Computed values

Compound; Space group; Method; Rigidity modulus [GPa]; E [GPa]
LiCaAs; Pnma; r2SCAN+rVV10; 38; 90